At the PET-OMAD-S (machine-learned potential) level, tetragonal InGa3P2Sb2 [P-4m2, tetragonal] shows a shear modulus (Hill average) of 24.96 GPa, a Young's modulus (Hill average) of 65.69 GPa, an elastic constant C11 of 96.51 GPa, an elastic constant C12 of 34.50 GPa, an elastic constant C13 of 46.48 GPa and an elastic constant C33 of 86.53 GPa.